| Crystal | Symmetry | System | Functional | Remark | CBM depth below vacuum [eV] | expt. |
|---|---|---|---|---|---|---|
| ordered Sc$_{0.5}$Ga$_{0.5}$N(11$\bar{2}$0) surface | P3m1 | film 8.4 angstroms in thickness | PBEsol | - | 2.54 | - |
| orthorhombic tridymite (SiO$_{2}$) | C222$_{1}$ | (110) facet, film 13.2 angstroms in thickness | HSE06@PBE | - | 4.41 | SiO2 (amorphous): electron affinity = 0.9 eV (300 K, approximate) |
| ordered Sn$_{0.25}$Si$_{0.25}$Ge$_{0.5}$(11$\bar{2}$0) surface | R3m | 4.1 Å layer with hydrogen surface passivation | PBEsol | - | 3.12 | - |
| Mo$_{2}$S$_{2}$SeTe | - | nanosheet | SCAN | doubtful | 3.53 | - |
| ordered Ge$_{0.2}$Si$_{0.8}$(100) surface | C2/m | 11.3 Å layer with hydrogen surface passivation | PBEsol | - | 3.69 | - |
| Zn3SSe2 | P3m1 | (11-20) surface, 6.0 Å film | PBE | - | 3.75 | - |
| BiSbSeTe$_{2}$ | R3m | nanosheet, layer count 2 | PBE+D3 | doubtful | 4.19 | - |
| GeO | P4/nmm | nanosheet, thickness 1 layer | HSE06@PBE | - | 3.02 | - |
| Si$_{3}$H | - | nanosheet, H → F in the outermost H layer | HSE06 | - | 5.71 | - |
| RbBa2PCl2(11-20) slab | P-6m2, No. 187 | film thickness 8.9 Å | PBE0@PBE | - | 1.30 | - |
| ordered Mo$_{0.5}$W$_{0.5}$S$_{2}$ | Cm | nanosheet, layer count 2 | LDA | doubtful | 4.37 | - |
| BiSbTe$_{3}$ | - | nanosheet | PBEsol | - | 4.50 | - |
| Si$_{2}$CGe(010) surface | Cm | film 6.9 angstroms in thickness | PBE | - | 4.63 | - |
| ordered In$_{0.5}$Ga$_{0.5}$N(100) surface | Pmn2$_{1}$ | film 8.5 angstroms in thickness | PBEsol | - | 4.79 | - |
| LiC(010) surface | Immm | film 7.2 angstroms in thickness | PBEsol | - | 3.64 | - |
| BiSnSbSe$_{4}$ | - | nanosheet | PBE | doubtful | 4.99 | - |